DFT results

With r2SCAN+rVV10, we obtain for the reaction Si-Si + HBr → Si-Br + H-Si of one molecule with one Si-Si bond in a-SiOₓ (x = 1.75, Si40O70 model) (at one 2.37 Å bond picked for a low transition state, with the attacked Si bonded to 3 O and 1 Si, and the leaving Si to 3 O and 1 Si at angles of 107°, 110° and 112° to the bond, in the product) (remark: the glass is a bond-switching model) a d(Si_attacked–Si_leaving) of 3.70 angstrom, an interatomic distance from the attacked Si center to the Br of the reacting molecule of 2.21 angstrom, a distance between the Br of the molecule and the transferred H of 2.74 angstrom and a Si(leaving)–H(transferred) distance of 1.44 angstrom.